We ran PBE on the (11-20) surface of ordered PbSe0.5Te0.5 [R-3m] (8.9 Å thick film) and found that its electron affinity is 3.75 eV.
When a sheet of As2Se3 is calculated with LDA, the electron affinity is 4.57 eV.